Computed values

According to HSE06+D3(BJ), F (I4/m) (under 0.5 GPa pressure) has a volume of 17 A^3/atom.